r2SCAN+rVV10 gives C21H30AuF6Sb (space group R3) a mean Bader charge (Au) of 0.36 e, a mean Bader charge (C) of -0.02 e, a mean Bader charge (Sb) of 3.39 e, a mean Bader charge (H) of 0.04 e and a mean Bader charge (F) of -0.73 e.
DFT-r2SCAN predicts that AcPd₄Al (space group Cmmm) has a mean Bader charge (Ac) of 1.76 e, a mean Bader charge (Pd) of -0.85 e and a mean Bader charge (Al) of 1.63 e.
r2SCAN+rVV10 gives RbCl4F (space group C2/c) a mean Bader charge (Rb) of 0.89 e, a mean Bader charge (Cl) of -0.07 e and a mean Bader charge (F) of -0.63 e.
DFT-r2SCAN gives TaMo3BeB3 (space group Amm2) a mean Bader charge (Ta) of 1.36 e, a mean Bader charge (Mo) of 0.35 e, a mean Bader charge (Be) of 1.22 e and a mean Bader charge (B) of -1.21 e.
DFT-r2SCAN gives ScNi₂Si₃ (space group I4/mmm) a mean Bader charge (Sc) of 1.63 e, a mean Bader charge (Ni) of -0.93 e and a mean Bader charge (Si) of 0.08 e.
DFT-r2SCAN gives IrPdAl₂ (space group P4/mmm) a mean Bader charge (Ir) of -2.58 e, a mean Bader charge (Pd) of -1.57 e and a mean Bader charge (Al) of 2.08 e.
DFT-r2SCAN gives Bi₂InO₄Cl (space group P4/mmm) a mean Bader charge (Bi) of 1.88 e, a mean Bader charge (In) of 2.02 e, a mean Bader charge (O) of -1.25 e and a mean Bader charge (Cl) of -0.78 e.
DFT-r2SCAN predicts that LaIr₂Ga₃ (space group Cmcm) has a mean Bader charge (La) of 1.53 e, a mean Bader charge (Ir) of -1.18 e and a mean Bader charge (Ga) of 0.27 e.
DFT-r2SCAN predicts that Ag2P7 (space group C2/m) has a mean Bader charge (Ag) of 0.23 e and a mean Bader charge (P) of -0.06 e.
DFT-r2SCAN predicts that TiCr₃Ga₂C₂ (space group P3m1) has a mean Bader charge (Ti) of 1.47 e, a mean Bader charge (Cr) of 1.04 e, a mean Bader charge (Ga) of -0.60 e and a mean Bader charge (C) of -1.70 e.
DFT-r2SCAN gives ZrMn₅P₃ (space group P2₁/m) a mean Bader charge (Zr) of 1.66 e, a mean Bader charge (Mn) of 0.52 e and a mean Bader charge (P) of -1.41 e.
DFT-r2SCAN gives HfZr2Ni2Pt2As4 (space group Pm) a mean Bader charge (Hf) of 1.82 e, a mean Bader charge (Zr) of 1.65 e, a mean Bader charge (Ni) of -0.20 e, a mean Bader charge (Pt) of -0.91 e and a mean Bader charge (As) of -0.73 e.
r2SCAN+U predicts that MoO(PO₄) (space group Cc) has a mean Bader charge (Mo) of 2.73 e, a mean Bader charge (P) of 3.90 e and a mean Bader charge (O) of -1.33 e.
DFT-r2SCAN predicts that Ti₅Co₄Ir (space group P4/mmm) has a mean Bader charge (Ti) of 1.36 e, a mean Bader charge (Co) of -1.28 e and a mean Bader charge (Ir) of -1.69 e.
r2SCAN+rVV10 predicts that K₂Tl₃Br₅ (space group C2/m) has a mean Bader charge (K) of 0.85 e, a mean Bader charge (Tl) of 0.65 e and a mean Bader charge (Br) of -0.73 e.
DFT-r2SCAN predicts that Ra₂YbTaO₆ (space group Fm-3m) has a mean Bader charge (Ra) of 1.61 e, a mean Bader charge (Yb) of 2.14 e, a mean Bader charge (Ta) of 2.98 e and a mean Bader charge (O) of -1.39 e.